First-principles data

formula  symmetry  case  observed  method  remark  result
chalcopyrite copper thiogallate  -  Sb on the Cu site, 1 in 8  undoped CuGaS2 (I-42d): band gap = 2.33 eV  GW (G0W0@PBE)  -  theoretical max. energy gap near EF 1.512 eV; theoretical energy separation between the highest filled and lowest empty states 1.512 eV
rhombohedral BiAlO3  R3c  Ga substituting for Bi, 1 in 8  -  DD-RSH-CAM  -  theoretical max. energy gap near EF 4.598 eV; theoretical energy separation between the highest filled and lowest empty states 4.598 eV
Ga6Se5S  P3m1, trigonal  Hg on the Ga site (site 4 of 6), 1 in 24  -  PBE0  -  theoretical max. energy gap near EF 1.589 eV; theoretical energy separation between the highest filled and lowest empty states 0.409 eV; net magnetic moment of the simulation cell (spin only) 1 μ_B; maximum spin magnetic moment on a single atom 0.081 μ_B
SrMg2AuGa  I4mm, tetragonal  -  -  TM  -  theoretical E_gap 0.00 eV
TiMnIrZn  F-43m, cubic  -  -  mBEEF  -  DOS within ~0.2 eV of EF 0.607 states/eV per atom; avg. Fermi velocity vF 3.168 10⁵ m/s; near-EF spin polarization -15.53 %; maximum spin magnetic moment on a single atom 3.908 μ_B
CaMg4Ir  Pmma, orthorhombic  Co on the Ir site, 1 in 4  -  GGA-PBEsol  -  DOS within ~0.4 eV of EF 0.552 states/eV per atom
In2Al5Sb7  I-4m2, tetragonal  Sn on the Al site (site 3 of 3), 1 in 10  -  GGA-PBEsol  -  substitutional energy 0.93 eV
La4PoTe3  Pm-3m, cubic  neutral missing La atom (next to 2 Po and 4 Te), 32-atom cell  -  LDA  -  DOS within ~0.4 eV of EF 0.548 states/eV per atom
Nb5Te4  I4/m, tetragonal  B on the Te site, 1 in 12  -  r²SCAN  -  substitutional energy 1.16 eV
La5P4S  I4/mmm, tetragonal  (110)-oriented surface, 11.9 Å film  -  HSE  -  WF 2.93 eV
Hf4O  C2/c  -  -  BEEF-vdW  -  DOS within ~0.4 eV of EF 0.607 states/eV per atom
La6SeSO6  R3  -  -  r²SCAN  -  formation energy -3.36 eV per atom
Cs2KRbTe6  Cm, monoclinic  -  -  PET-OMAD-S (machine-learned potential)  -  mean atomic volume 40.3 Å³/atom
Rh3PtGa2  P2/m, monoclinic  neutral missing Pt atom, 24-atom cell, from the pure elements  -  AM05  doubtful: it includes the strain energy of another functional's geometry  E_form 2.12 eV
ScPdSi  Pnma  (001) surface, 11.2 Å film  -  r2SCAN+SOC  -  WF 3.35 eV
V3Mo8  C2/m  (100) surface, 9.4 Å film  -  r2SCAN+SOC  -  DOS within ~0.2 eV of EF 0.766 states/eV per atom
Hf3TaMn4  P4/mmm, tetragonal  Bi on the Ta site, 1 in 4  -  MS0  doubtful: it includes the strain energy of another functional's geometry  substitutional energy 2.10 eV
infinite-layer LaNiO2  -  Al on the Ni site, 1 in 8  -  HISS  -  net magnetic moment of the simulation cell (spin only) 1.889 μ_B; maximum spin magnetic moment on a single atom 1.386 μ_B
LiCdBO3  P-1  (110) surface, 4.4 Å film  -  GAM  -  CBM depth below vacuum 2.75 eV
KTe3O6F  R-3, rhombohedral  neutral missing F atom, 44-atom cell  -  r2SCAN+D4  -  net magnetic moment of the simulation cell (spin only) 1 μ_B; maximum spin magnetic moment on a single atom 0.033 μ_B
LaYGa2Al2  P-3m1, trigonal  (11-20)-oriented surface, 8.6 Å film  -  HSE  -  theoretical E_gap 0.00 eV
Y6RuGa2  P31m, trigonal  neutral Ru-on-Ga antisite defect, 27-atom cell  -  r²SCAN  -  mean outward displacement of first-shell atoms from the defect site -0.088 Å; maximum atomic displacement in the host lattice 0.250 Å
Ta2CrS5Se  Cm  sheet, 1 layer  -  r²SCAN  -  magnetic moment per atom 0.22 μB per atom
Sc2GaAl2N5  R-3m, rhombohedral  -  -  PET-MAD-S 1.6 (machine-learned potential)  -  VRH shear modulus G 151.4 GPa; E_Hill 371.8 GPa; C11 474.6 GPa; C12 134.0 GPa; C13 78.11 GPa; C33 516.5 GPa
Ti2Ni9Zn  P4/mmm, tetragonal  neutral Ti-on-Zn antisite defect, 48-atom cell  -  r²SCAN  -  near-EF spin polarization -31.55 %
OsO2Cl2  -  freestanding sheet  -  r2SCAN+SOC  -  WF 7.28 eV
AgF (argentous fluoride)  P6_3/mmc, hexagonal  neutral interstitial F, 36-atom cell  undoped AgF (phase not stated): band gap = 2.8 eV (single crystal, indirect)  r2SCAN+D4  -  theoretical max. energy gap near EF 0.434 eV; theoretical energy separation between the highest filled and lowest empty states 0.000 eV
FeCo2Ga  Fm-3m  Au substituting for Fe, 1 in 8  -  GGA-PBEsol  -  a-axis length 5.673 Å; doped-site bond distance d_avg, averaged over the 8 nearest neighbours 2.523 Å; change in cell volume per atom 1.923 %
BaAuSb  P6_3/mmc, hexagonal  Cs on the Ba site, 1 in 8  -  BEEF-vdW  -  theoretical energy separation between the highest filled and lowest empty states 0.000 eV
CuInHfO4  Pmc2_1, orthorhombic  La on the Hf site, 1 in 4  -  HSE  -  DOS within ~0.4 eV of EF 0.110 states/eV per atom
ZrSe2I2  -  sheet  -  HSE  -  a-axis length 7.383 Å; length of lattice vector b 12.79 Å; vertical height h between the lowest and highest atoms 4.264 Å
Cs3La3TeS5  Cm, monoclinic  -  -  HSE  -  theoretical E_gap 3.01 eV